PBEsol on HSE06 geometries gives C<sub>O</sub>-Zr<sub>Hf</sub> in ferroelectric orthorhombic HfO<sub>2</sub> (charge +1, spin 1/2, on the O site with 4 Hf at a mean 2.18 Å, about C1 symmetry, nucleus: Hf with 6 O at 2.05 to 2.24 Å and 1 C at 2.36 Å, 2.36 Å from the atom with the most spin) (remark: the electron may be partly the host's own; the isotropic part lacks core polarization) an isotropic component of the ¹⁷⁷Hf hyperfine tensor of 73.1 MHz and a ¹⁷⁷Hf anisotropic hyperfine parameter b (A∥ = a + 2b) of 7.72 MHz.
PBEsol on HSE06 geometries gives C<sub>O</sub>-Ta<sub>Hf</sub> in HfZrO<sub>4</sub> in Pc, no. 7 (polar orthorhombic phase, Hf and Zr in alternate (001) planes, charge 0, spin 1/2, on the O site with 2 Hf and 1 Zr at a mean 2.11 Å, about C1 symmetry, nucleus: Hf with 6 O at 2.05 to 2.25 Å and 1 C at 2.23 Å, 2.23 Å from the atom with the most spin) (remark: hardly checked against measurements for such a metal; this charge is never the stable one; the isotropic part lacks core polarization) an isotropic component of the ¹⁷⁷Hf hyperfine tensor of -8.95 MHz and a ¹⁷⁷Hf anisotropic hyperfine parameter b (A∥ = a + 2b) of 0.58 MHz.